DFT results

DMATMS on bare IrO$_2$(110), molecular adsorption, coverage 0.83 nm⁻²
functional: r2SCAN+rVV10
remark: distant slab atoms move, so it may depend on the cell's size; the thin slab distorts; at best metastable, as a reacted form is lower in r2SCAN+rVV10
shortest C(adsorbate)-Ir(surface) bond length: 2.42 Å
shortest N(adsorbate)-Ir(surface) bond length: 2.25 Å
shortest H(adsorbate)-Ir(surface) bond length: 1.85 Å
largest Δd(Si-N) on adsorption: 0.129 Å
largest Δd(C-H) on adsorption: 0.051 Å
largest Δd(C-N) on adsorption: 0.048 Å

CCF3 adsorbed on Ir(100)
functional: rev-vdW-DF2
shortest adsorbate-to-substrate C–Ir bond distance: 2.15 Å
r(C–C) within the adsorbate: 1.52 Å
carbon–fluorine bond length in the adsorbate: 1.36 Å